DFT results

Rb2PbCd2Se4 in C2/m, +3% uniaxial strain along [010] by r2SCAN+rVV10 => atomic volume 31 Å3/atom
GaAsO4 in C222_1, No. 20 by HSE06+BSE => binding energy of the first direct exciton 1.158 eV, 589 nm refractive index with excitonic contributions included 1.729
HPbOI in C2/m, No. 12 by DFT-r2SCAN (remark: doubtful: it includes the strain energy of another functional's geometry) => formation energy -1.1 eV per atom
CaHfGa intermetallic in P4/nmm, No. 129 by DFT-HSE06 => B_0 51 GPa
Mo2SrSi2C in P4/mmm, No. 123, sheared by +1.2% between the [100] and [001] axes by DFT-r2SCAN => average nearest-neighbor distance 2.360 angstrom, shortest center-to-vertex distance in the Si coordination polyhedron 2.522 angstrom, maximum distance from Si to its first-shell neighbors 2.617 angstrom
In8SnPb intermetallic in C2/m, No. 12, biaxially strained by -2.4% in the (010) plane by DFT-PBEsol (remark: without LO-TO splitting) => top zone-centre optical mode 116 cm-1
Zn2BaSiGe in Imm2, No. 44 by DFT-PBEsol => B_0 62 GPa
scandium gallium aluminum nitride ScGa2Al2N5 in R3m, No. 160 by DFT-HSE06 => average electron effective mass 0.25 m0
Lu2PdAg in P4/mmm, +0.5% uniaxial strain along [110] by DFT-HSE06 => ΔE vs. the undeformed cell 0.101 meV atom⁻¹, stress along the uniaxial loading direction (positive for tension) 0.467 GPa
In5As2Sb3 in R3m, No. 160, biaxially strained by +0.75% in the (11-20) plane by DFT-PBEsol => ΔE vs. the undeformed cell 0.884 meV atom⁻¹, mean in-plane stress σ_∥ (positive = tensile) 0.607 GPa
TiPdZn2 intermetallic in Imm2, No. 44 by r2SCAN+D3(BJ) => average DOS within approximately ±0.4 eV of the Fermi level 0.451 states/eV per atom
V5RuSi2 in P-4m2 by DFT-PBEsol => room-temperature resistivity 45 μΩ cm